isolated Bi adatom on Pd(111) at an A step (square microfacet)
functional: transition-state theory on r2SCAN+rVV10 with PBEsol's prefactor
remark: this method missed its lab check on barriers; the slab's magnetism may be an artefact
step-down hop rate per path at 25 °C: 0.020 s⁻¹
step-down hop rate per path at 100 °C: 12 s⁻¹
step-down hop rate per path at 250 °C: 18000 s⁻¹
step-down hop rate per path at 400 °C: 1e+06 s⁻¹

isolated Pd adatom on Al(111) at an A step (square microfacet)
functional: transition-state theory on r2SCAN+rVV10
remark: this method missed its lab check on barriers; the adatom is metastable, as it's lower once it enters or rearranges the surface
step-down hop rate per path at 25 °C: 5.4 s⁻¹
step-down hop rate per path at 100 °C: 1200 s⁻¹
step-down hop rate per path at 250 °C: 590000 s⁻¹
step-down hop rate per path at 400 °C: 1.8e+07 s⁻¹

isolated In adatom on Re(0001) at an A step (square microfacet)
functional: transition-state theory on PBEsol with r2SCAN+rVV10's prefactor
remark: the same calculation in r2SCAN+rVV10 missed its lab check on barriers
step-down hop rate per path at 25 °C: 7e+08 s⁻¹
step-down hop rate per path at 100 °C: 3e+09 s⁻¹
step-down hop rate per path at 250 °C: 1.6e+10 s⁻¹
step-down hop rate per path at 400 °C: 4e+10 s⁻¹

isolated Ti adatom at the B-type step (triangular microfacet) on Au(111)
functional: transition-state theory on r2SCAN+rVV10
remark: this method missed its lab check on barriers; a lower site may have been missed; the adatom is metastable, as it's lower once it enters or rearranges the surface
step-down hop rate per path at 25 °C: 8500 s⁻¹
step-down hop rate per path at 100 °C: 430000 s⁻¹
step-down hop rate per path at 250 °C: 3.7e+07 s⁻¹
step-down hop rate per path at 400 °C: 4.4e+08 s⁻¹